First-principles data

With PBEsol, we obtain for a (11-20)-oriented TiNbCN surface [P3m1] (t_film = 5.9 Å) a work function of 3.71 eV.
Calculations on a (10-10)-oriented hcp ruthenium metal surface (t_film = 9.3 Å) with AM05 yield a work function of 4.53 eV. Experiment gives it a work function of 4.6 eV (single crystal, (10-10) face, recommended from several methods).
Calculations on a (001)-oriented WIrO4 surface [P21/c] (t_film = 7.8 Å) with r2SCAN yield a work function of 4.94 eV.
Calculations on a (11-20)-oriented NiAgAl2 surface [R-3m] (t_film = 7.0 Å) with WC yield a work function of 4.26 eV.